Simulation summary

| formula | symmetry | case | method | result |
|---|---|---|---|---|
| Sc2TaCo | Imm2 | - | PBEsol | polycrystalline shear wave velocity 2.690 km s⁻¹; Debye temperature from elastic wave velocities 342.6 K |
| In5AlN4P2 | P3m1 | -2% uniaxial strain along [11-20] | PBEsol | volume 17.3 Å^3/atom |
| Pb4Ga4GeS12 | P-421c | under biaxial strain of +1.2% in the (001) plane | PBEsol | ΔE vs. the undeformed cell 1.292 meV/atom; mean in-plane stress (negative in compression) 0.738 GPa |
| CaNi2Sb2 | C2/m | - | r2SCAN | density of electronic states g(E) within roughly 0.2 eV on either side of the Fermi level 0.463 states/eV per atom; E − E(I4/mmm) -12.07 meV/atom |